According to SOGGA, PbHg2MgTe4 (R3m) (remark: doubtful: the gap is so narrow that the bands may be inverted) has a mean electron mass of 0.07 electron masses. At the r²SCAN+rVV10 level, CS2 (P42/mnm) (remark: doubtful) shows a mean electron mass of 1.14 electron masses. At the DFT-PBEsol level, AlGaSSe₂TeZn (P1) shows a mean electron mass of 0.17 electron masses. At the DFT-HSE06 level, BaN₂Zr (P4/nmm) (+3% strain applied along the [001] axis) shows a mean electron mass of 0.34 electron masses. At the r²SCAN-L level, Al4SiC4 (P63mc) shows a mean electron mass of 0.34 electron masses. According to DFT-r2SCAN, ordered In₀.₁₂₅Al₀.₈₇₅As₀.₈₇₅P₀.₁₂₅ (Cm) (ε_biax = -1.5% in the (100) plane) (remark: doubtful) has a mean electron mass of 0.32 electron masses. At the LDA (VWN) level, IrKSe₂ (R3̄m) shows a mean electron mass of 0.29 electron masses. According to r²SCAN+D3(BJ)-ATM, C₈H₂₀Cl₄Se₂Sn (P2₁/c) has a mean electron mass of 1.73 electron masses. At the DFT-PBEsol level, Ca5P8 (C2/m) shows a mean electron mass of 0.47 electron masses. At the mBJ level, LaLu₃O₉Y₂ (Cm) shows a mean electron mass of 2.09 electron masses. At the DFT-PBEsol level, hemusite (Cu₆MoS₈Sn) (P = 6 GPa) shows a mean electron mass of 0.18 electron masses. At the DFT-r2SCAN level, CSe2 (P42/mnm) (at 3 GPa) (remark: doubtful) shows a mean electron mass of 0.69 electron masses. According to DFT-r2SCAN, BrCl₃CsFr₃ (Amm2) has a mean electron mass of 0.37 electron masses. According to rVV10, germyl chloride (Cmc2₁) (P = 1 GPa) has a mean electron mass of 0.48 electron masses. At the rev-vdW-DF2 level, Cu₂NbO₆V (R3) (-4.5% strain applied along the [0001] axis) shows a mean electron mass of 2.27 electron masses. At the rev-vdW-DF2 level, AlB₂N₃ (C2/m) (P = 1 GPa) shows a mean electron mass of 0.62 electron masses.